First-principles data

1. m-HfO2, oxygen vacancy defect paired with a calcium atom occupying a hafnium lattice site, charge +1, spin 1/2, on the O site with 3 Hf at a mean 2.08 Å, about C1 symmetry, nucleus: O with 4 Hf at 2.14 to 2.24 Å, 2.71 Å from the atom with the most spin: r2SCAN on HSE06 geometries (remark: this charge is never the stable one; in a test radical the isotropic part was over 25% off the all-electron value) isotropic ¹⁷O hyperfine constant A_iso -4.23 MHz, anisotropic part b of the ¹⁷O hyperfine interaction (A∥ = a_iso + 2b) -4.23 MHz
2. alpha-Al2O3 [R-3c], iridium atom occupying an aluminum lattice site, charge +1, spin 1/2, about C3 symmetry, nucleus: O with 3 Al at 1.85 to 2.01 Å and 1 Ir at 1.97 Å, 1.97 Å from the atom with the most spin, mean of 3 alike: PBEsol on HSE06 geometries isotropic ¹⁷O hyperfine constant A_iso -3.62 MHz, anisotropic part b of the ¹⁷O hyperfine interaction (A∥ = a_iso + 2b) -10.8 MHz, electric quadrupole interaction constant eQV_zz/h of O-17 -4.57 MHz, spin density integrated over the atom's Voronoi cell 0.066 electrons
3. HfZrO4 [Pc], Y on Hf's site next to a vacancy of O, polar orthorhombic phase, Hf and Zr in alternate (001) planes, charge 0, spin 1/2, on the O site with 2 Hf and 1 Zr at a mean 2.11 Å, about C1 symmetry, nucleus: O with 1 Hf at 2.00 Å, 1 Zr at 2.12 Å and 1 Y at 2.24 Å, 3.17 Å from the atom with the most spin: DD-PBE0 on HSE06 geometries isotropic ¹⁷O hyperfine constant A_iso -7.97 MHz, anisotropic part b of the ¹⁷O hyperfine interaction (A∥ = a_iso + 2b) -2.01 MHz, electric quadrupole interaction constant eQV_zz/h of O-17 -1.23 MHz, spin density integrated over the atom's Voronoi cell 0.031 electrons
4. monoclinic ZrO2, yttrium atom occupying a zirconium lattice site paired with a scandium atom occupying a zirconium lattice site, charge -1, spin 1/2, about C1 symmetry, nucleus: O with 2 Zr at 2.00 to 2.12 Å and 1 Y at 2.17 Å, 2.9 Å from the atom with the most spin: DD-PBE0 on HSE06 geometries (remark: this charge is never the stable one) isotropic ¹⁷O hyperfine constant A_iso -5.19 MHz, anisotropic part b of the ¹⁷O hyperfine interaction (A∥ = a_iso + 2b) -4.80 MHz, electric quadrupole interaction constant eQV_zz/h of O-17 -0.90 MHz, spin density integrated over the atom's Voronoi cell 0.026 electrons